ThSi2 (P6/mmm), (11-20) surface
functional: r²SCAN
WF: 3.70 eV

Sn2Nb3Ti3 (10-10) (R32)
functional: r²SCAN
WF: 3.88 eV

Ag6VF12 (R-3), (0001) surface
functional: r²SCAN
WF: 6.34 eV

Ni3Cu (I4/mmm), (110) surface
functional: r²SCAN
WF: 4.46 eV

Th3GeSi (120) (Cmmm)
functional: r²SCAN
WF: 3.35 eV

Ga2Ni (101) (I4/mmm), no spin
functional: r2SCAN+rVV10
WF: 4.51 eV

Mn5Ge3 (10-12) (P63/mcm)
functional: r²SCAN
WF: 4.33 eV

NiFeSi (101) (Pnma)
functional: r²SCAN
WF: 4.55 eV

InPt (110) (C2/m)
functional: r²SCAN
WF: 4.34 eV

Sn5Se6 (001) (C2/m)
functional: r2SCAN+rVV10
WF: 4.48 eV

LiNiO2 (C2/m), (10-1) surface
functional: r²SCAN
WF: 4.59 eV

Cr3CAs (130) (Cmcm)
functional: r²SCAN
WF: 4.50 eV